First-principles data

Q: What does HSE06-D3(BJ)//r²SCAN+rVV10 with a ωB97M-V cluster correction give for the etch step (*CH2)SiF(CH3)2 + HCl(g) → *CH3 + SiClF(CH3)2(g) (HCl breaking the last Si-C back bond) on α-cristobalite SiO2(101) surface with 4.9 single silanols/nm² (simulation cell of 1.63 nm²) (remark: r2SCAN+rVV10 missed its lab check on barriers)?
A: The reaction barrier measured from the adsorbed initial state is 1.94 eV, the E(TS) − E(separated reactants) is 1.54 eV and the backward activation energy Ea,b (adsorbed products as reference) is 2.58 eV.